VTiC₂ in P6̄m2; r2SCAN meta-GGA (remark: without LO-TO splitting); highest optical phonon frequency at Γ: 741 1/cm
Co₇Ni in Pmm2, +1.5% (001) biaxial strain; LAK; magnetic moment: 1.67 μB per atom
tetragonal BaTiO3 in P4mm, +1% biaxial strain in the (110) plane; GW (G₀W₀@PBE); calculated lowest direct band-gap energy E_dir: 3.832 eV [experiment: unstrained BaTiO3 (tetragonal, P4mm): smallest direct gap = 3.13 eV (single crystal, 298 K, from k^2 extrapolation, optical absorption edge)]
Ti₃VSi₂Ge₂ in Pmmm, pressurized to 4 GPa; AM05; electronic density of states near the Fermi level (within about 0.2 eV): 0.664 states/eV per atom